MgTi2Ir3 (P4/mmm) | PBEsol+DMFT | largest lasting moment of a d shell in the paramagnet: 0.078 μB | largest instantaneous moment of a d shell: 1.551 μB | mass enhancement of the quasiparticles: 1.078
AlVO4 (F-43m) | DFT-PBEsol (remark: doubtful) | hole mass (harmonic mean over directions): 1.823 m_e
GeClBr (C2/m), pressure: 4 GPa | r2SCAN-L | computed smallest direct gap: 2.317 eV
AgNi2AlO4 (I-42m), biaxial ε∥ = +2.4%, (110) plane | HSE03 | volume: 12.0 Å³ per atom
Ta4CN (P-3m1) | DFT-PBEsol (remark: without LO-TO splitting) | highest zone-center phonon frequency: 666 cm⁻¹
Co2Sn3Pb (Fmm2) | DFT-r2SCAN | formation energy: 0.20 eV per atom
CuAg2Al3S6 (C2) | r2SCAN+D3(BJ)-ATM | mean electronic relative permittivity: 5.528 | long-wavelength refractive index (mean over directions): 2.351
Ba2RhPd (R3m), uniaxial strain ∥ [1-100]: +2.25%, transverse dimensions constant | HISS+SOC | computed band gap: 0.00 eV